First-principles data

trigonal SbTe3 (P-3m1), (0001) surface by r2SCAN+rVV10 => E_surf 0.19 J/m²
monoclinic Hf2ZrO5S (P2_1/c), (100) surface by r2SCAN+rVV10 => ionisation energy 7.29 eV
tetragonal Hf6Ga3Ge7Te2 (I-4m2) by r2SCAN+rVV10 => heat of formation -0.60 eV/atom
hexagonal WRe2Ni9 (P6_3/mmc), (10-10) surface, slab: large by r2SCAN meta-GGA => r²SCAN adsorption energy of H2O -0.55 eV, r²SCAN adsorption energy of NH3 -1.07 eV, r2SCAN adsorption energy difference (H2O minus NH3) 0.53 eV
cubic dinickel boride (Fm-3m), (111) surface by r2SCAN meta-GGA (remark: on (111), C next to Ni, H to B and Ni) => CH4 dissociated-state energy with the fragments next to each other (r2SCAN meta-GGA) 1.09 eV
rock-salt tantalum(IV) carbide (Fm-3m), face: (1 1 1) by DFT (PBEsol) => {111} Wulff area fraction 0.0 %
tetragonal Li2LaScO4 (I-42m) by HSE06 hybrid DFT => magnetic moment 0.00 Bohr magnetons per atom
A15 triniobium germanide by r2SCAN meta-GGA => heat of formation -0.33 eV/atom
hexagonal YZr3N4 (P6_3mc), (10-10) surface by r2SCAN meta-GGA => E_surf 1.75 J/m²
ThCr2Si2-type LaCo2Si2 (I4/mmm) by r2SCAN meta-GGA => bulk modulus 110 GPa
orthorhombic nickel(II) stannate (Ibca) by HSE06 hybrid DFT => volume 11.3 Å3/atom
orthorhombic TaVBC (Cmcm) by DFT (PBEsol) => bulk modulus 308 GPa
ScTaGe (P-62m), (10-10) surface by r2SCAN meta-GGA => E_surf 1.84 J/m²
orthorhombic TmNiC2 (Amm2), (111) surface, spin polarisation off by r2SCAN meta-GGA => E_surf 1.60 J/m²
monoclinic KNaBi2Ti2O8 (P2_1) by r2SCAN+rVV10 (remark: or more) => heaviest principal electron mass 50 m_0, effective hole mass m_h* along the direction of largest mass 50 m_0
Tl3NdSe3 (P21/m), (100) surface by r2SCAN+rVV10 => E_surf 0.20 J/m²